First-principles data

the reaction ScCp2Cl* → ScCp2* + Cl* on Al/Sc-terminated Al3Sc(111) precovered with 15.3 Al per nm² (slab area 2.03 × 10⁻¹⁴ cm² per cell) was studied in harmonic transition-state theory on r2SCAN+rVV10//rev-vdW-DF2 (remark: the same calculation in rev-vdW-DF2 missed its lab check on clean surfaces' barriers; the surface itself rearranges; the layer rearranges into a higher form than its reference, and a lower one may exist; only an estimate, as no saddle converged; may be too fast, as any rise to the separated fragments isn't counted), where its log10 of the forward rate constant in s⁻¹ at 200 °C equals 4.1, its log10 of the forward rate constant in s⁻¹ at 300 °C equals 5.6, its log10 of the forward rate constant in s⁻¹ at 400 °C equals 6.6 and its log₁₀ of the surface reaction probability per collision from the gas phase at 300 °C equals 0.0.

Within harmonic transition-state theory on RPBE//rev-vdW-DF2, the surface reaction Al(CH₃)₂Cl(ads) → Al(CH₃)₂(ads) + Cl(ads) on Al/Ir-terminated IrAl(110) initially covered with CH₃ at 7.8 per nm² (slab area 1.02 × 10⁻¹⁴ cm² per cell) (remark: the surface itself rearranges; the layer rearranges into a higher form than its reference, and a lower one may exist; may be too fast, as any rise to the separated fragments isn't counted; the reactant is unbound in this method, so this means little) is found to have a log10 of the forward rate constant in s⁻¹ at 200 °C of -26.7, a log10 of the forward rate constant in s⁻¹ at 300 °C of -20.2 and a log10 of the forward rate constant in s⁻¹ at 400 °C of -15.7.

Within harmonic transition-state theory on RPBE//rev-vdW-DF2, N₂H₄* → NH₂NH* + H* on acac-precovered Ru(101̄5) (1.8 acac/nm²) (1.69 nm² cell, acac: acetylacetonate) is found to have a log10 of the forward rate constant in s⁻¹ at 200 °C of 3.9, a log10 of the forward rate constant in s⁻¹ at 300 °C of 5.5, a log10 of the forward rate constant in s⁻¹ at 400 °C of 6.7 and a log10 of the backward rate constant in site⁻¹ s⁻¹ at 300 °C and unit coverages of 4.1.

the reaction BH2OC(CH3)(CHC(CH3)(O))* → acac* + BH2* on Ir(100) (acac: acetylacetonate) was studied in harmonic transition-state theory on r2SCAN+rVV10//rev-vdW-DF2 (remark: the same calculation in rev-vdW-DF2 missed its lab check on barriers; a bond is so stretched that an adsorbate may be little more than its pieces; a lower, chelated state may have been missed; the barrier may be far too high, as the path may not begin at the reactant's lowest pose; a reactant or product has no intact minimum; further bonds break past the saddle), where its log10 of the forward rate constant in s⁻¹ at 200 °C equals -0.7, its log10 of the forward rate constant in s⁻¹ at 300 °C equals 1.8 and its log10 of the forward rate constant in s⁻¹ at 400 °C equals 3.5.

the reaction Al(CH3CH(CH2)CH3)3Cl* → Al(CH3CH(CH2)CH3)2Cl* + CH3CH(CH2)CH3* on Al/Cu-terminated η2-CuAl(001) (axes b < c < a) was studied in harmonic transition-state theory on optB88-vdW//rev-vdW-DF2 (remark: the same calculation in rev-vdW-DF2 missed its lab check on barriers), where its log10 of the forward rate constant in s⁻¹ at 200 °C equals 5.3, its log10 of the forward rate constant in s⁻¹ at 300 °C equals 6.7, its log10 of the forward rate constant in s⁻¹ at 400 °C equals 7.7 and its log10 of the backward rate constant in site⁻¹ s⁻¹ at 300 °C and unit coverages equals -1.1.

the reaction Si2Cl6* → 2 SiCl3* on Si-terminated C54-TiSi2(111) precovered with 3.3 (Cp) per nm² (1.82 nm² cell) was studied in harmonic transition-state theory on r2SCAN+rVV10//rev-vdW-DF2 (remark: the same calculation in rev-vdW-DF2 missed its lab check on clean surfaces' barriers; only an estimate, as no saddle converged; may be too fast, as any rise to the separated fragments isn't counted), where its log10 of the forward rate constant in s⁻¹ at 200 °C equals -12.9, its log10 of the forward rate constant in s⁻¹ at 300 °C equals -8.1, its log10 of the forward rate constant in s⁻¹ at 400 °C equals -4.7 and its log10 of the unblocked reaction probability per gas-surface encounter at 300 °C (no blocking by the layer) equals -20.4.

the reaction Cu(P(CH3)3)(acac)* → Cu(CH3C(O)CHC(CH2)O)(P(CH3)3)* + H* on Al/Cu-terminated θ-CuAl2(101) (acac: acetylacetonate) was studied in harmonic transition-state theory on rev-vdW-DF2 (remark: this method missed its lab check on barriers; only an estimate, as no saddle converged), where its log10 of the forward rate constant in s⁻¹ at 200 °C equals 5.4, its log10 of the forward rate constant in s⁻¹ at 300 °C equals 6.6, its log10 of the forward rate constant in s⁻¹ at 400 °C equals 7.5, its log10 of the backward rate constant in site⁻¹ s⁻¹ at 300 °C and unit coverages equals 5.2 and its log₁₀ of the surface reaction probability per collision from the gas phase at 300 °C equals 0.0.

the reaction HfH(cyclo[CCHCHCHCH])Cl* → HfH(cyclo[CCHCHCHCH])* + Cl* on Hf/N-terminated HfN(100) was studied in harmonic transition-state theory on optB88-vdW//rev-vdW-DF2 (remark: the same calculation in rev-vdW-DF2 missed its lab check on barriers), where its log10 of the forward rate constant in s⁻¹ at 200 °C equals 2.1, its log10 of the forward rate constant in s⁻¹ at 300 °C equals 4.0, its log10 of the forward rate constant in s⁻¹ at 400 °C equals 5.3 and its log10 of the backward rate constant in site⁻¹ s⁻¹ at 300 °C and unit coverages equals 8.8.

the surface reaction cyclo[CH(SiI₂)CHCHCHCH]* → (Cp)* + SiI₂* over the (110) surface of tetragonal MoSi₂, Mo/Si-terminated was studied in harmonic transition-state theory on optB88-vdW//rev-vdW-DF2 (remark: the same calculation in rev-vdW-DF2 missed its lab check on barriers), where its log10 of the forward rate constant in s⁻¹ at 200 °C equals 4.7, its log10 of the forward rate constant in s⁻¹ at 300 °C equals 6.3, its log10 of the forward rate constant in s⁻¹ at 400 °C equals 7.5 and its log10 of the backward rate constant in site⁻¹ s⁻¹ at 300 °C and unit coverages equals 8.7.

Al–CH₃CH(CH₂)CH₃ bond scission in Al(CH₃CH(CH₂)CH₃)3* giving Al(CH₃CH(CH₂)CH₃)2* + CH₃CH(CH₂)CH₃* on Al-terminated NiAl(100) was studied in harmonic transition-state theory on RPBE//rev-vdW-DF2 (remark: the reactant is unbound in this method, so this means little), where its log10 of the forward rate constant in s⁻¹ at 200 °C equals 12.9, its log10 of the forward rate constant in s⁻¹ at 300 °C equals 12.9 and its log10 of the forward rate constant in s⁻¹ at 400 °C equals 12.9.

the reaction Al(C2H5)3* → Al(C2H5)2* + C2H5* on Al-terminated γ-TiAl(110) precovered with 6.6 C2H5 per nm² (slab area 1.37 × 10⁻¹⁴ cm² per cell) was studied in harmonic transition-state theory on r2SCAN+rVV10//rev-vdW-DF2 (remark: the same calculation in rev-vdW-DF2 missed its lab check on clean surfaces' barriers; the surface itself rearranges; an adsorbed state may be short-lived; the barrier may be too high, as the path starts above the reactants' lowest state; the saddle has no imaginary mode on a rigid slab; the layer rearranges into a higher form than its reference, and a lower one may exist; may include a further rebuilding of the surface; the slab's lower magnetic state isn't used; may be too fast, as any rise to the separated fragments isn't counted), where its log10 of the forward rate constant in s⁻¹ at 200 °C equals -21.7, its log10 of the forward rate constant in s⁻¹ at 300 °C equals -16.4 and its log10 of the forward rate constant in s⁻¹ at 400 °C equals -12.6.

Within harmonic transition-state theory on optB88-vdW//rev-vdW-DF2, the reaction NiCl* → Ni* + Cl* on Si-terminated NiSi₂(111) precovered with 15.6 Ni per nm² (slab area 1.15 × 10⁻¹⁴ cm² per cell) (remark: the same calculation in rev-vdW-DF2 missed its lab check on clean surfaces' barriers; the saddle has no imaginary mode on a rigid slab) is found to have a log10 of the forward rate constant in s⁻¹ at 200 °C of 5.0, a log10 of the forward rate constant in s⁻¹ at 300 °C of 6.3, a log10 of the forward rate constant in s⁻¹ at 400 °C of 7.3 and a log10 of the backward rate constant in site⁻¹ s⁻¹ at 300 °C and unit coverages of 11.9.

the reaction iPr-dad* → CH3CH(CH3)NCHCNCH(CH3)CH3* + H* on Co/Si-terminated CoSi2(110) (iPr-dad: 1,4-diisopropyl-1,4-diazabutadiene) was studied in harmonic transition-state theory on RPBE//rev-vdW-DF2, where its log10 of the forward rate constant in s⁻¹ at 200 °C equals 9.1, its log10 of the forward rate constant in s⁻¹ at 300 °C equals 9.9, its log10 of the forward rate constant in s⁻¹ at 400 °C equals 10.5, its log10 of the backward rate constant in site⁻¹ s⁻¹ at 300 °C and unit coverages equals 5.5 and its log₁₀ of the surface reaction probability per collision from the gas phase at 300 °C equals -8.0.

Within harmonic transition-state theory on RPBE//rev-vdW-DF2, HCOOH* → COOH* + H* on Mo(321) already carrying 7.2 × 10¹⁴ Cl adatoms/cm² (slab area 1.11 × 10⁻¹⁴ cm² per cell) (remark: the layer rearranges into a higher form than its reference, and a lower one may exist; the barrier may be too high, as the path starts above the reactants' lowest state; the reactant is unbound in this method, so this means little) is found to have a log10 of the forward rate constant in s⁻¹ at 200 °C of 10.0, a log10 of the forward rate constant in s⁻¹ at 300 °C of 10.5 and a log10 of the forward rate constant in s⁻¹ at 400 °C of 10.8.

Within harmonic transition-state theory on RPBE//rev-vdW-DF2, the reaction HI* → H* + I* on Si-terminated PtSi(011) (axes b < a < c) precovered with 6.3 I per nm² (1.58 nm² cell) (remark: the surface itself rearranges) is found to have a log10 of the forward rate constant in s⁻¹ at 200 °C of -5.9, a log10 of the forward rate constant in s⁻¹ at 300 °C of -2.9, a log10 of the forward rate constant in s⁻¹ at 400 °C of -0.8, a log10 of the backward rate constant in site⁻¹ s⁻¹ at 300 °C and unit coverages of 6.0 and a log10 of the unblocked reaction probability per gas-surface encounter at 300 °C (no blocking by the layer) of -18.2.

Within harmonic transition-state theory on optB88-vdW//rev-vdW-DF2, the reaction Al(C2H5)3* → Al(C2H5)2* + C2H5* on Al-terminated RuAl(100) precovered with 2.5 acac per nm² (1.61 nm² cell, acac: acetylacetonate) (remark: the same calculation in rev-vdW-DF2 missed its lab check on clean surfaces' barriers; may be too fast, as any rise to the separated fragments isn't counted) is found to have a log10 of the forward rate constant in s⁻¹ at 200 °C of 1.2, a log10 of the forward rate constant in s⁻¹ at 300 °C of 3.3, a log10 of the forward rate constant in s⁻¹ at 400 °C of 4.7 and a log10 of the unblocked reaction probability per gas-surface encounter at 300 °C (no blocking by the layer) of -6.6.

the reaction CHCCHCCHO* → CHCCHCCH* + O* on Rh(100) was studied in harmonic transition-state theory on optB88-vdW//rev-vdW-DF2 (remark: the same calculation in rev-vdW-DF2 missed its lab check on barriers), where its log10 of the forward rate constant in s⁻¹ at 200 °C equals 1.9, its log10 of the forward rate constant in s⁻¹ at 300 °C equals 3.9, its log10 of the forward rate constant in s⁻¹ at 400 °C equals 5.3 and its log10 of the backward rate constant in site⁻¹ s⁻¹ at 300 °C and unit coverages equals 5.0.

HF(ad) → F(ad) + H(ad) on the Si-terminated tetragonal WSi₂(112) slab pre-dosed with 16.9 F per nm² (slab area 1.24 × 10⁻¹⁴ cm² per cell) was studied in harmonic transition-state theory on rev-vdW-DF2 (remark: this method missed its lab check on clean surfaces' barriers; the surface itself rearranges; the layer has a lower arrangement that the search missed; may include a further rebuilding of the surface), where its log10 of the forward rate constant in s⁻¹ at 200 °C equals 3.0, its log10 of the forward rate constant in s⁻¹ at 300 °C equals 4.3 and its log10 of the forward rate constant in s⁻¹ at 400 °C equals 5.3.

Within harmonic transition-state theory on rev-vdW-DF2, Pt(c-CH₂CH₂CHCHCH₂CHCHCH)* → Pt* + c-CH₂CH₂CHCHCH₂CHCHCH* on Pt(111) (remark: this method missed its lab check on barriers; the saddle has no imaginary mode on a rigid slab; the barrier may be too low, as DFT didn't follow the whole path; the barrier may be far too high, as the path may not begin at the reactant's lowest pose; DFT didn't follow the whole path) is found to have a log10 of the forward rate constant in s⁻¹ at 200 °C of -1.3, a log10 of the forward rate constant in s⁻¹ at 300 °C of 1.2, a log10 of the forward rate constant in s⁻¹ at 400 °C of 2.9 and a log10 of the backward rate constant in site⁻¹ s⁻¹ at 300 °C and unit coverages of 5.8.

Within harmonic transition-state theory on rev-vdW-DF2, CHNH₂(ads) → CNH₂(ads) + H(ads) on Si-terminated Mo₅Si₃(110) (remark: this method missed its lab check on barriers) is found to have a log10 of the forward rate constant in s⁻¹ at 200 °C of 9.1, a log10 of the forward rate constant in s⁻¹ at 300 °C of 10.1, a log10 of the forward rate constant in s⁻¹ at 400 °C of 10.7 and a log10 of the backward rate constant in site⁻¹ s⁻¹ at 300 °C and unit coverages of 4.1.

the reaction (Cp)* → cyclo[CCHCHCHCH]* + H* on Al-terminated D023-ZrAl3(110) was studied in harmonic transition-state theory on r2SCAN+rVV10//rev-vdW-DF2 (remark: the same calculation in rev-vdW-DF2 missed its lab check on barriers), where its log10 of the forward rate constant in s⁻¹ at 200 °C equals 0.8, its log10 of the forward rate constant in s⁻¹ at 300 °C equals 2.9, its log10 of the forward rate constant in s⁻¹ at 400 °C equals 4.4 and its log10 of the backward rate constant in site⁻¹ s⁻¹ at 300 °C and unit coverages equals 4.5.

Within harmonic transition-state theory on rev-vdW-DF2, the reaction Zr(N(CH3)2)3(Cp)* + H* → Zr(N(CH3)2)2(Cp)* + HN(CH3)2* on Si-terminated ZrSi2(021) (axes c < a < b) (remark: this method missed its lab check on barriers; the saddle is only one stage's, and another may be higher; DFT didn't follow the whole path) is found to have a log10 of the forward rate coefficient in s⁻¹ per surface site at 200 °C, for unit coverages of the reactants of -2.5, a log10 of the forward rate coefficient in s⁻¹ per surface site at 300 °C, for unit coverages of the reactants of 0.0, a log10 of the forward rate coefficient in s⁻¹ per surface site at 400 °C, for unit coverages of the reactants of 1.7 and a log10 of the backward rate constant in site⁻¹ s⁻¹ at 300 °C and unit coverages of -7.0.

the elementary step SiH₂Cl₂* → SiHCl₂* + H* on the F-precovered (10.1 per nm²) Si-terminated RhSi(011) surface of MnP type, axes b < a < c (slab area 1.58 × 10⁻¹⁴ cm² per cell) was studied in harmonic transition-state theory on r2SCAN+rVV10//rev-vdW-DF2 (remark: the same calculation in rev-vdW-DF2 missed its lab check on clean surfaces' barriers; the surface itself rearranges; the layer rearranges into a lower form than its reference; the layer has a lower arrangement that the search missed; counts from the reactant's rearranged layer; may include a further rebuilding of the surface), where its log10 of the forward rate constant in s⁻¹ at 200 °C equals 11.6, its log10 of the forward rate constant in s⁻¹ at 300 °C equals 11.6 and its log10 of the forward rate constant in s⁻¹ at 400 °C equals 11.6.

the elementary step SiH₂I₂* → SiHI₂* + H* on RuSi(110) (CsCl structure, Ru/Si termination) precovered with 7.2 Cl nm⁻² (slab area 0.97 × 10⁻¹⁴ cm² per cell) was studied in harmonic transition-state theory on r2SCAN+rVV10//rev-vdW-DF2 (remark: the same calculation in rev-vdW-DF2 missed its lab check on clean surfaces' barriers; the layer rearranges into a higher form than its reference, and a lower one may exist; an adsorbed state may be short-lived; the surface itself rearranges), where its log10 of the forward rate constant in s⁻¹ at 200 °C equals 2.7, its log10 of the forward rate constant in s⁻¹ at 300 °C equals 4.4 and its log10 of the forward rate constant in s⁻¹ at 400 °C equals 5.7.

the dissociation of adsorbed SiCl₃I into adsorbed SiCl₂I and Cl on Ni/Si-terminated NiSi(010) (b < a < c setting) was studied in harmonic transition-state theory on r2SCAN+rVV10//rev-vdW-DF2 (remark: the same calculation in rev-vdW-DF2 missed its lab check on barriers; only an estimate, as no saddle converged), where its log10 of the forward rate constant in s⁻¹ at 200 °C equals 10.3, its log10 of the forward rate constant in s⁻¹ at 300 °C equals 10.7, its log10 of the forward rate constant in s⁻¹ at 400 °C equals 10.9, its log10 of the backward rate constant in site⁻¹ s⁻¹ at 300 °C and unit coverages equals -2.9 and its log₁₀ of the surface reaction probability per collision from the gas phase at 300 °C equals -0.6.

the reaction Al(CH3)2Cl* → Al(CH3)Cl* + CH3* on Al-terminated Al3Ti(110) precovered with 15.0 F per nm² (1.4 nm² cell) was studied in harmonic transition-state theory on r2SCAN+rVV10//rev-vdW-DF2 (remark: the same calculation in rev-vdW-DF2 missed its lab check on clean surfaces' barriers; the surface itself rearranges; the layer rearranges into a higher form than its reference, and a lower one may exist; the layer has a lower arrangement that the search missed; the barrier may be too high, as the path starts above the reactants' lowest state; may include a further rebuilding of the surface; may be too fast, as any rise to the separated fragments isn't counted), where its log10 of the forward rate constant in s⁻¹ at 200 °C equals -2.8, its log10 of the forward rate constant in s⁻¹ at 300 °C equals -0.2 and its log10 of the forward rate constant in s⁻¹ at 400 °C equals 1.7.